Calculations on O5 Sn1 W1 (space group Pm, No. 6) (biaxial ε_∥ = +0.75%, (010) plane) with DFT-PBE yield a calculated band gap of 0.75 eV.
Calculations on Al1 In2 N6 Sc3 (space group C2/m, No. 12) with DFT-PBE yield a calculated band gap of 0.94 eV.
With DFT (LDA), we obtain for Ge2 Hf1 Sn1 (space group P-4m2, No. 115) a calculated band gap of 0.00 eV.
With PBE0, we obtain for ordered Sn0.25Ge0.75Se (space group Pm, No. 6) (biaxial ε_∥ = -1.5%, (001) plane) a calculated band gap of 1.40 eV.
Calculations on Cd4S3Se (space group P3m1) with DFT-PBE yield a calculated band gap of 0.81 eV.
With DFT-PBEsol, we obtain for double perovskite Cs2AgInF6 (remark: doubtful) a calculated band gap of 1.86 eV.
Calculations on Al1 As1 O4 (space group I-4, No. 82) with GLLB-SC yield a calculated band gap of 7.70 eV.
Calculations on S2 Se1 Zn3 (space group Imm2, No. 44) (biaxial ε_∥ = -2%, (010) plane) with PBE+D3(BJ) yield a calculated band gap of 1.81 eV.